Calculated properties

| Compound | System | Method | Remark | Result |
|---|---|---|---|---|
| initially bare monoclinic HfO2(-111), after adding 10.7 HCl per nm² | one impact of a neutral 25 eV Ar atom, incident along the normal, on a line that passes 1.65 Å from Cl 1.4 Å below the top and 0.67 Å from H 4.0 Å below the top, slab at 0 K, depths below the host's highest atom, negative above it | r²SCAN molecular dynamics | the total energy wasn't well conserved; one trajectory, not a mean | E_kin of the slab at 544.5 fs 6.34 eV; E_kin of the slab at 626.6 fs 5.74 eV |
| rearranged a-Si3N4 + F + NH system | one impact of a neutral 35 eV Ar atom, normal incidence aimed 1.77 Å from H and 1.30 Å from N, the first 0.7 Å above the top and the second at the top, slab at 0 K, host's highest atom as depth zero with negative values above it | r²SCAN molecular dynamics | one trajectory, not a mean; a learned potential made the glass | E_kin of the slab at 30.6 fs 11.15 eV; E_kin of the slab at 45 fs 12.66 eV; E_kin of the slab at 78.8 fs 11.23 eV; E_kin of the slab at 118.1 fs 12.41 eV; E_kin of the slab at 170.9 fs 10.78 eV; E_kin of the slab at 205.9 fs 9.91 eV |
| chlorine-terminated silicon (100) in the 2×1 reconstruction (one Cl at each end of every dimer) | one impact of a neutral 75 eV Ar atom, polar angle 0°, aim 0.1 Å from highest Si, trajectory clearing Cl at 1.9 Å above the top by 0.75 Å and Si at the top by 0.10 Å, T_slab = 0 K, depth origin at the host's highest atom, positive downward | r²SCAN molecular dynamics | one trajectory, not a mean | E_kin of the slab at 434 fs 15.17 eV; E_kin of the slab at 518 fs 13.18 eV |
| pristine TiN(100) | one impact of a neutral 25 eV Ar atom, incident perpendicular to a 0 K slab, targeted 0.1 Å from the middle of the widest opening between the top atoms, undeflected path passing 1.40 Å from one top N atom and 1.58 Å from another, depths positive below and negative above the uppermost host atom | r²SCAN molecular dynamics | one trajectory, not a mean | E_kin of the slab at 1.2 fs 0.00 eV; E_kin of the slab at 7.1 fs 0.00 eV; E_kin of the slab at 13 fs 0.00 eV; E_kin of the slab at 19 fs 0.05 eV; E_kin of the slab at 25.5 fs 0.89 eV; E_kin of the slab at 32.4 fs 4.68 eV |